First-principles data

Re (rhenium) [P6_3/mmc], vacancy-assisted Bi migration, substitutional on the Re site, paired with V_Re | r2SCAN meta-GGA | Bader charge of Bi (in the lowest state): 0.11 e | magnetic moment of Bi (in the lowest state): 0 μB | relaxation volume (in the lowest state): 2.7 Å³ | shortest Bi-Re distance (in the lowest state): 2.78 Å